DFT results

formula, space group, case, functional, calculated band gap [eV], experiment
cubic VAlO4, F-43m, at 6 GPa, LDA+U, 3.63, -
orthorhombic RhBaO2, Cmcm, -, r2SCAN+D3(BJ), 0.00, -
orthorhombic SiSn, Pmma, +1.2% biaxial strain in the (001) plane, r²SCAN, 0.00, -
rock-salt SrO, Fm-3m, -, mBEEF, 4.03, band gap 5.77 eV
tetragonal Ga4NP2As, I-42m, +5.4% shear strain between [110] and [001], HSE06, 1.34, -
hexagonal CdBaOTe, P6_3mc, -, PBEsol+D3, 1.50, -
Ti2VGe6, C222, -, PBEsol, 0.00, -
monoclinic Hf4S5Te3, Pm, +0.8% uniaxial strain along [100], MVS, 0.24, -